## CaBe<sub>2</sub>P<sub>2</sub> (P-3m1, #164)
LAK results
heat of formation: -0.81 eV atom⁻¹

## Fe2Se3 (C2/m)
r2SCAN results
theoretical density: 4.39 g/cm^3
cohesive energy E<sub>c</sub>: 3.70 eV atom⁻¹